Simulation summary

Crystal  Space group  Functional  ΔE relative to Cmce [meV atom⁻¹]
CSe2 (carbon diselenide)  Pa-3, No. 205  DFT (LDA)  661.2